| formula | space group | system | theory | result |
|---|---|---|---|---|
| ZnCu₂Sc₃ | P4/mmm | uniaxial strain ε = -1% along [110] | MACE-MPA-0 (machine-learned potential) | strain energy per atom 0.620 meV/atom; uniaxial stress (tension positive) -1.119 GPa |
| CdLiNaO₂ | P3m1 | +1.5% equibiaxial strain in (11-20) | r²SCAN+D4 | strain energy per atom 2.180 meV/atom; ⟨σ∥⟩ (tension positive) 1.870 GPa |
| Al₂GaIn₂N₅ | R3m | uniaxial strain ε = +1% along [1-100] | DFT-PBEsol | strain energy per atom 0.835 meV/atom; uniaxial stress (tension positive) 2.136 GPa |
| Sn₅PbSe₆ | C2/m | +3.6% shear deformation between [001] and [010] | DFT-r2SCAN | strain energy per atom 3.560 meV/atom; τ_shear 1.151 GPa |